{"compound": "C2 Cr1 Mo1", "space_group": "P4/mmm", "method": "DFT-LDA", "remark": "doubtful: it includes the strain energy of another functional's geometry", "formation energy [eV/atom]": 0.16}
{"compound": "L12-ordered AgAu3", "method": "PET-OMat-S (machine-learned potential)", "formation energy [eV/atom]": -0.06}
{"compound": "Cd1 O4 Pb3", "space_group": "P4mm", "method": "PBE+D3", "remark": "doubtful: it includes the strain energy of another functional's geometry", "formation energy [eV/atom]": -0.95}
{"compound": "Ba1 Cd2 Sb2", "space_group": "P-3m1", "method": "DFT (PBE)", "formation energy [eV/atom]": -0.56}
{"compound": "Hf1 Nb1 S8 V2", "space_group": "P2/m", "method": "revPBE", "remark": "doubtful: it includes the strain energy of another functional's geometry", "formation energy [eV/atom]": -0.78}
{"compound": "As1 In4 P2 Sb1", "space_group": "R3m", "method": "DFT-LDA", "formation energy [eV/atom]": -0.15}
{"compound": "Co6 Ni1 Ru1", "space_group": "Pm", "method": "DFT (PBEsol)", "formation energy [eV/atom]": 0.09}
{"compound": "HfGeO4", "space_group": "Pmmn", "method": "AM05", "remark": "doubtful: it includes the strain energy of another functional's geometry", "formation energy [eV/atom]": -2.39}
{"compound": "As4 Ga5 In1 Sb2", "space_group": "Pm", "method": "DFT-LDA", "remark": "doubtful: it includes the strain energy of another functional's geometry", "formation energy [eV/atom]": -0.20}
{"compound": "YSc6GaN8", "space_group": "C2/m", "method": "DFT (PBE)", "formation energy [eV/atom]": -1.60}
{"compound": "Ta3NbRu4", "space_group": "Pmmm", "method": "BLYP", "remark": "doubtful: it includes the strain energy of another functional's geometry", "formation energy [eV/atom]": -0.26}
{"compound": "Au1 Cu2 Ni1 Sn2", "space_group": "I4mm", "method": "LAK", "formation energy [eV/atom]": 0.06}